* Hf$_2$Bi [No. 12]: DFT (r2SCAN) bismuth electric field gradient (V$_{zz}$) 11.7 ×10²¹ V/m², EFG asymmetry parameter η at the Bi site 0.75, unsigned quadrupole coupling constant (QCC) of Bi 119 MHz, Bi NQR frequency ν$_{NQR}$ (highest line) 18.9 MHz
* CaZrBi [No. 139]: r2SCAN+rVV10 DOS(E$_F$) (with SOC) 0.76 per eV per atom
* Ba$_2$GeS$_3$F$_2$ [No. 62]: DFT (r2SCAN) modulus of rigidity (G) 24.3 GPa, Young's modulus E 61.9 GPa, Poisson's coefficient ν 0.27, mass per unit volume 4.34 g/cc, inverse volume compressibility 44.3 GPa, universal anisotropic index 0.25
* LiLa(CO$_3$)$_2$ [No. 15]: DFT (r2SCAN) hole effective mass along a 4.5 m_e, m$_h$* along b 6.8 m_e, hole effective mass perpendicular to the ab plane 18 m_e
* Ti4Ta2C3S3 [C2/c]: DFT (r2SCAN) electron occupation of the 3d subshell per titanium atom 2.9, mean energy of the filled titanium 3d states measured from the Fermi level -3.33 eV, electron occupation of the 5d subshell per tantalum atom 3.9, mean energy of the filled tantalum 5d states measured from the Fermi level -4.40 eV, electron occupation of the 2p subshell per carbon atom 3.4, mean energy of the filled carbon 2p states measured from the Fermi level -4.38 eV
* TiIrCuZn [No. 216]: DFT (r2SCAN) optical dielectric constant (real part, 633 nm) 9.9, imaginary part of the dielectric function at 633 nm 24
* NaBaZr$_2$F$_{11}$ [No. 88]: r2SCAN shifted to the HSE06 gap long-wavelength refractive index 1.55, electronic part of the relative permittivity (ε$_{el}$) 2.39, n(589 nm) 1.56, long-wavelength Δn 0.015, Δn at 589 nm 0.016, Abbe number 83
* CaPtO$_3$ [No. 182]: DFT (r2SCAN) linear pressure coefficient of E$_g$ 11.7 meV/GPa, calculated hydrostatic deformation potential of the gap (dE_g/dlnV) -1.17 eV, calculated derivative of the smallest direct gap with respect to ln V -1.05 eV, inverse volume compressibility 101 GPa
* Ag$_3$MnCr$_8$S$_{16}$ [No. 160]: DFT (r2SCAN) manganese electric field gradient (V$_{zz}$) 0.03 ×10²¹ V/m²
* Ra2SrPuO6 [P21/c]: hybrid DFT (HSE06) calculated band gap 2.83 eV
* MnRhCuSn [No. 216]: DFT (r2SCAN) DOS(E$_F$) (with SOC) 0.44 per eV per atom
* Ra$_2$GaGeN [No. 11]: r2SCAN+rVV10 electron band mass 0.45 m_e